Relaxed structures from a DFT study of Zn on Hf's site near the interface of amorphous HfO2 on amorphous In3GaZn2O8

They can include metastable forms and reference structures, such as a clean host or a free molecule. Learned potentials proposed many of the starting structures, and made any amorphous part.

A periodic cell (Ga20Hf79In60O320Zn41, charge -1, net moment 1 μB), relaxed in HSE06:
520
Lattice="11 11 0 -11 11 0 0 0 26.6804" pbc="T T T"
O 4.354 5.865 0.335
In 1.706 9.276 0.268
O 4.344 16.746 0.323
In 1.716 20.238 0.281
O -5.944 10.957 0.499
O 5.034 11.063 0.54
Ga 0.857 4.1 0.748
O -7.524 8.267 0.716
O 3.467 8.327 0.72
Ga 0.792 15.069 0.736
O -0.477 5.416 0.926
In -1.354 12.826 0.938
O -0.505 16.419 0.935
In -1.343 1.841 0.954
O 0.384 7.824 1.129
Zn -5.969 12.773 1.112
Zn 5.075 12.915 1.112
O 0.378 18.812 1.122
O -3.896 16.319 1.31
O -3.966 5.296 1.433
Zn -4.104 7.373 1.42
Zn 6.912 7.407 1.384
O -3.58 9.684 1.469
O 7.423 9.697 1.455
O -2.155 7.357 1.574
O -2.153 18.384 1.647
In -1.391 9.406 1.785
In -1.391 20.403 1.792
O 0.612 2.612 1.91
O 0.697 10.247 1.908
In -9.116 11.942 1.946
In 1.918 11.97 1.914
O 1.927 16.073 1.946
O 0.694 21.225 1.907
O 1.948 5.095 1.964
In -6.157 9.496 1.974
In 4.862 9.543 1.952
O 0.615 13.611 1.962
Zn -5.211 15.106 1.967
In 3.651 6.573 2.118
In 3.643 17.51 2.092
Zn -3.786 11.425 2.311
Zn 7.219 11.433 2.288
In -2.097 5.275 2.353
Ga 0.725 6.48 2.397
O -7.457 13.128 2.443
O 3.575 13.174 2.441
In -2.118 16.27 2.371
Ga 0.707 17.459 2.381
O -1.767 11.418 2.458
O 9.24 11.425 2.481
O -4.576 13.267 2.466
O 6.459 13.304 2.518
Zn 5.937 15.146 2.476
O 5.394 7.647 2.741
O -1.812 3.219 2.778
O -5.628 7.607 2.754
O -1.845 14.213 2.789
O -7.894 10.393 2.926
O 3.114 10.431 2.922
Zn 3.073 3.836 3.257
O 4.667 5.019 3.3
O 2.1 7.392 3.266
Zn 2.989 14.832 3.254
O 2.102 18.356 3.251
O 4.59 16.041 3.456
O -5.25 10.691 3.553
O 5.77 10.726 3.551
O -0.509 5.991 3.658
In 1.516 9.289 3.688
O -0.503 16.973 3.668
In 1.516 20.242 3.696
Zn 4.205 11.859 3.849
O -0.77 9.121 3.883
Zn -6.805 11.833 3.856
Zn -3.333 13.5 3.932
O -0.742 20.117 3.898
In 0.024 3.368 3.999
Zn 7.781 13.444 3.974
In -0.014 14.361 4.006
O -3.11 5.631 4.24
O 0.657 1.294 4.315
O 0.633 12.291 4.335
O -3.099 16.636 4.255
In -1.092 11.146 4.511
In 9.934 11.132 4.519
In 5.788 6.526 4.599
In -1.778 18.403 4.647
O 1.878 4.005 4.735
In -5.256 6.583 4.665
In -1.785 7.404 4.659
O 1.841 14.994 4.763
O -3.746 8.099 4.875
O 7.261 8.092 4.867
O -3.031 11.693 4.918
O 8.001 11.682 4.948
In -4.385 9.943 5.325
In 6.61 9.928 5.314
O -7.543 12.304 5.519
O 3.445 12.311 5.51
O -1.187 3.688 5.636
O 3.823 6.889 5.637
O -9.172 9.302 5.749
O 1.825 9.294 5.738
O -3.936 14.104 5.69
O 7.069 14.1 5.687
O -1.193 14.696 5.661
O 3.809 17.911 5.679
Ga -2.908 4.66 5.851
Ga -2.904 15.658 5.862
In 2.597 5.259 6.217
In 2.589 16.257 6.216
O -6.273 9.704 6.338
O 4.716 9.702 6.315
In -9.484 12.092 6.259
In 1.502 12.108 6.26
O -4.696 16.514 6.342
O -4.689 5.519 6.351
O -1.116 7.903 6.546
Ga 3.336 8.449 6.487
Ga -7.669 8.471 6.522
O -0.388 11.016 6.532
O 10.632 11.015 6.531
O -1.115 18.899 6.546
Ga -6.751 11.401 6.928
Ga 4.236 11.396 6.909
In -3.378 12.43 6.93
Zn -5.495 14.598 6.875
Zn 5.503 14.597 6.874
Zn 0.291 9.161 6.965
In 7.607 12.419 6.951
Zn 0.29 20.153 6.972
O -3.57 10.367 7.203
O 7.411 10.356 7.2
O -5.438 12.571 7.402
O 5.547 12.569 7.394
O 3.827 4.253 7.494
O -2.196 5.292 7.459
O 1.016 5.49 7.482
O 3.83 15.265 7.493
O -2.208 16.294 7.478
O 1.016 16.497 7.494
In -0.431 3.954 7.662
In -0.432 14.96 7.674
O 0.839 2.229 7.92
Ga -1.86 7.027 7.938
O -8.275 11.272 7.924
O 2.718 11.275 7.916
O 0.834 13.232 7.929
Ga -1.858 18.028 7.94
O -1.933 2.297 8.065
O -1.937 13.299 8.074
Zn -4.644 6.051 8.17
O 2.808 8.093 8.226
Zn -4.64 17.05 8.159
O 2.809 19.1 8.255
In -0.715 11.564 8.571
In 10.292 11.565 8.568
O -3.469 7.548 8.737
O 7.531 7.546 8.739
O -4.672 15.079 8.813
O 6.326 15.078 8.81
O 0.465 9.749 8.859
O 0.463 20.748 8.864
Zn 1.471 6.708 8.97
Zn 1.468 17.709 8.981
In 7.019 9.648 9.083
In -3.972 9.659 9.087
O -0.597 7.003 9.283
O -0.598 18.008 9.292
Zn -5.576 12.322 9.416
Zn 5.411 12.316 9.409
Zn -8.874 12.915 9.359
Zn 2.123 12.91 9.361
In 4.3 4.457 9.538
In -8.398 9.771 9.534
In 2.604 9.766 9.516
In 4.295 15.46 9.539
O -5.982 10.388 9.576
O 5.007 10.383 9.571
In -2.985 3.35 9.741
O -1.971 10.032 9.739
O 9.023 10.031 9.733
O -3.713 12.249 9.743
O 7.28 12.251 9.722
In -2.985 14.349 9.749
O -0.971 4.219 9.787
O -5.74 6.413 9.829
O 5.262 6.412 9.824
O -0.97 15.222 9.797
O -7.02 13.448 9.89
O 3.976 13.45 9.888
O 2.655 5.64 10.245
Ga -0.504 8.786 10.254
O 2.652 16.643 10.254
Ga -0.509 19.788 10.259
O -0.586 1.183 10.52
O -0.583 12.187 10.523
O 1.318 8.02 10.701
O -8.693 11.433 10.745
O 2.31 11.427 10.742
O 1.321 19.026 10.715
Ga -1.205 5.89 10.772
Ga -1.207 16.891 10.782
In -4.003 7.045 10.983
In 6.996 7.04 10.979
In 3.772 7.162 11.135
In 3.766 18.17 11.134
O 1.641 2.949 11.182
O -2.997 5.259 11.159
O -4.357 9.062 11.161
O 6.631 9.056 11.154
In 8.508 11.573 11.245
O 1.642 13.949 11.193
O -2.998 16.257 11.17
O -1.84 7.65 11.32
In -2.482 11.574 11.26
O -1.846 18.651 11.326
O -7.427 9.137 11.538
O 3.564 9.129 11.53
Ga -5.838 10.122 11.538
Ga 5.151 10.117 11.534
In -0.397 3.015 11.579
In -0.397 14.017 11.586
O -2.493 2.697 11.762
Zn -10.252 11.372 11.85
O -2.49 13.699 11.774
Zn 0.752 11.375 11.851
In -7.444 12.907 11.924
In 3.553 12.909 11.924
O 4.037 4.053 12.117
In 2.026 4.767 12.103
O -0.202 9.675 12.079
O 4.034 15.056 12.117
In 2.023 15.77 12.114
O -0.208 20.674 12.085
O -0.131 5.218 12.161
O -5.582 11.874 12.227
O 5.414 11.871 12.218
O -0.132 16.223 12.172
O -5.602 6.742 12.543
O 5.403 6.733 12.545
In 1.318 8.311 12.775
In 1.311 19.31 12.79
Zn -2.957 4.204 12.899
Zn -2.958 15.202 12.913
O -2.937 10.693 13.036
O 8.051 10.691 13.02
In -1.883 8.787 13.077
In -1.89 19.789 13.081
O -0.175 1.508 13.158
O 2.593 6.582 13.16
O -0.178 12.508 13.163
O 2.589 17.584 13.172
Ga 4.97 5.082 13.279
Ga 4.966 16.091 13.273
O -8.384 12.001 13.565
O 2.613 12.008 13.568
O 5.198 9.849 13.667
O -5.794 9.855 13.681
O -4.612 15.085 13.811
O 6.389 15.095 13.793
O 1.231 3.924 13.948
O -0.304 7.481 13.85
O -0.312 18.483 13.863
Zn -5.131 8.044 13.978
Zn 5.865 8.042 13.978
O 1.223 14.929 13.961
O -3.271 7.733 14.092
O 7.725 7.745 14.107
Hf -4.641 11.417 14.223
Hf 6.357 11.408 14.21
Zn -7.625 10.366 14.34
Zn 3.371 10.369 14.333
O -1.803 4.588 14.41
Hf -0.029 5.572 14.366
O -1.808 15.595 14.425
Hf -0.033 16.575 14.383
O 2.236 8.766 14.637
Hf 1.194 2.026 14.689
O -8.767 8.764 14.65
Zn -1.216 11.732 14.708
Zn 9.79 11.733 14.702
Hf 1.186 13.026 14.696
O 4.318 5.301 15.013
O 4.318 16.303 15.01
O -5.789 12.925 15.108
O 5.214 12.925 15.089
Hf 3.128 6.999 15.341
O -10.507 10.951 15.394
O 0.492 10.954 15.396
O 8.075 11.447 15.387
O -2.928 11.454 15.402
Hf 3.129 17.997 15.351
Zn -2.707 6.723 15.573
Zn -2.713 17.723 15.581
O -0.554 2.44 15.663
O -6.108 7.979 15.671
O 4.891 7.975 15.673
O -0.563 13.442 15.676
O 1.483 5.91 15.811
Hf -5.178 14.898 15.788
Hf 5.831 14.899 15.769
O 1.477 16.922 15.831
O -0.991 5.951 16.245
O -5.137 10.775 16.199
O 5.86 10.765 16.18
O -8.539 13.377 16.237
O 2.458 13.391 16.238
O -7.882 10.725 16.293
O 3.118 10.726 16.287
O -0.998 16.952 16.264
Hf -1.739 3.867 16.435
O -4.043 5.454 16.381
O -3.516 13.808 16.404
O 7.492 13.808 16.379
O -4.038 16.447 16.392
Hf -1.748 14.873 16.452
Hf -9.629 9.745 16.686
Hf 1.373 9.741 16.683
Hf 4.346 12.22 16.845
Hf -6.653 12.213 16.867
O -3.355 7.946 17.06
O 7.637 7.937 17.075
O 2.473 7.831 17.244
Hf -5.187 8.936 17.201
Hf 5.807 8.937 17.203
Hf -3.214 11.924 17.336
Hf 7.79 11.921 17.316
O -6.342 14.387 17.348
O 4.684 14.388 17.335
O 2.492 18.844 17.268
O -0.206 8.296 17.379
O -0.207 19.296 17.393
O 0.145 4.12 17.594
Hf 0.652 6.423 17.639
O 0.127 15.114 17.613
O -1.526 10.7 17.681
O 9.468 10.692 17.677
Hf 0.637 17.42 17.665
Hf 2.025 3.322 17.916
Hf 2.001 14.32 17.923
O -1.751 2.09 18.241
O -2.361 4.665 18.212
O -2.371 15.659 18.233
Hf -3.915 6.029 18.347
Hf -1.956 8.82 18.343
O 5.951 12.273 18.32
O -1.765 13.082 18.286
O -5.689 7.399 18.428
O 5.308 7.404 18.44
O -5.044 12.284 18.358
Hf -3.91 17.032 18.361
Hf -1.962 19.811 18.361
O -6.504 9.905 18.522
O 4.489 9.903 18.528
O -3.781 10.026 18.525
O 7.219 10.025 18.516
O -9.714 10.686 18.477
O 1.29 10.673 18.476
O 2.186 5.194 18.708
O -7.636 12.891 18.691
O 3.367 12.898 18.674
O 2.182 16.194 18.703
O 0.899 2.148 19.127
O 0.897 13.127 19.133
Hf -0.514 0.579 19.234
Hf -0.515 11.575 19.256
O -5.048 15.834 19.309
O 5.977 15.822 19.319
Hf -0.941 3.691 19.432
Hf -7.388 8.154 19.383
Hf 3.636 8.155 19.419
Hf 5.249 14.003 19.444
O -0.306 5.894 19.499
O -2.647 7.2 19.492
Hf -5.757 14.018 19.479
Hf -0.958 14.689 19.466
O -0.315 16.883 19.52
O -2.646 18.193 19.512
O 1.519 7.738 19.748
O 1.502 18.735 19.741
O -0.982 9.498 20.002
Hf -5.115 10.692 20.035
Hf 5.901 10.701 20.029
O -0.988 20.513 20.009
Hf -8.501 11.691 20.105
Hf 2.514 11.671 20.075
O 6.837 13.469 20.505
Hf 1.531 5.796 20.637
O -4.18 13.541 20.566
Hf 1.53 16.797 20.642
O 3.626 17.574 20.648
O -1.165 1.96 20.705
O -2.276 4.519 20.724
O 3.619 6.569 20.679
O -8.283 9.723 20.733
O -6.477 12.046 20.739
O 4.534 12.041 20.714
O 2.731 9.719 20.753
O -1.149 12.952 20.753
O -2.282 15.506 20.757
O -5.933 9.027 20.902
O 5.078 9.04 20.916
O 0.488 4.008 21.03
O -10.36 11.203 21.007
O 0.662 11.184 20.999
O 0.524 15.001 21.013
Hf -1.692 6.357 21.136
O 4.306 14.696 21.142
Hf 0.713 9.083 21.194
O -6.719 14.712 21.178
Hf -1.701 17.353 21.2
Hf 0.709 20.088 21.196
O -3.682 10.649 21.38
O 7.338 10.686 21.365
O -8.701 12.94 21.723
O 2.344 12.919 21.695
O 0.113 6.995 21.874
O 0.116 18.001 21.884
Hf -3.5 3.505 21.996
Hf 0.319 2.164 22.086
O -2.967 7.609 22.086
Hf 0.39 13.167 22.087
Hf -3.55 14.597 22.064
O -2.953 18.679 22.079
Hf 4.393 16.499 22.221
Hf 4.353 5.51 22.276
O -4.585 5.215 22.384
O -4.637 16.29 22.367
O 2.231 5.634 22.548
O 2.263 16.657 22.536
Hf -7.102 9.126 22.593
Hf 3.899 9.174 22.609
Hf -2.79 9.517 22.651
Hf 8.232 9.584 22.655
Hf -6.846 13.158 22.674
Hf 4.175 13.162 22.657
O 1.962 8.578 22.829
O -0.779 9.391 22.783
O 1.964 19.566 22.812
O -0.753 20.434 22.809
O -2.133 5.375 23.072
O -6.824 11.024 23.116
O 4.226 11.065 23.128
O -2.204 16.423 23.083
O -2.163 13.54 23.238
O -2.089 2.641 23.279
O -6.197 7.362 23.266
O 4.768 7.414 23.284
O -4.842 13.361 23.27
O 6.212 13.377 23.252
O 4.047 15.06 23.625
O 0.621 0.709 23.729
O 4.036 4.052 23.681
O 0.621 11.65 23.716
O 0.439 3.273 23.818
Hf -3.732 6.588 23.799
Hf 1.356 6.883 23.837
O 0.511 14.217 23.789
Hf -3.732 17.657 23.765
Hf 1.336 17.875 23.838
O 7.258 8.732 24.224
O -2.381 10.898 24.227
O 8.639 10.958 24.25
O -3.717 8.643 24.257
Zn -1.079 15.28 24.464
Hf -1.272 4.235 24.552
Hf -3.47 12.642 24.648
O -7.763 12.819 24.585
O 3.23 12.863 24.569
Hf -0.476 10.248 24.675
Hf 7.547 12.729 24.683
Hf -0.462 21.278 24.702
O -7.255 9.169 24.834
O -0.058 5.929 24.915
O 3.732 9.247 24.852
O -4.882 11.162 24.925
O -0.11 17.006 24.903
O -5.227 5.806 25
O 5.736 5.819 24.974
O 2.821 6.328 25.049
O 6.145 11.236 24.958
O 2.808 17.288 25.05
O 0.589 8.513 25.248
O -2.918 14.53 25.164
O 0.63 19.562 25.238
Hf 1.195 1.941 25.261
Hf -6.891 11.08 25.252
Hf 4.132 11.16 25.281
Hf 1.137 12.933 25.25
O -2.946 3.531 25.489
O -2.571 6.257 25.477
O -2.722 17.494 25.548
Hf -6.511 7.367 25.588
Hf 4.494 7.445 25.586
Hf 3.833 15.31 25.595
Hf 3.915 4.399 25.652
Hf -3.722 9.877 26.083
Hf 7.32 9.922 26.061
Zn -3.939 15.89 26.124
O -0.126 0.618 26.198
O -0.383 3.16 26.211
O -1.717 9.151 26.214
O -0.163 11.546 26.183
O -0.387 14.102 26.238
O -1.679 20.193 26.218
O 2.199 3.556 26.273
Zn -4.255 4.681 26.312
O 2.173 14.494 26.312
Hf -0.975 7.126 26.365
O 5.284 14.18 26.374
Hf -0.99 18.107 26.354
O 6.041 8.355 26.54
O -8.604 11.289 26.52
O 2.38 11.315 26.515
O -4.949 8.28 26.552
O -3.066 12.008 26.596
O 7.972 11.994 26.633
O -5.725 14.318 26.662
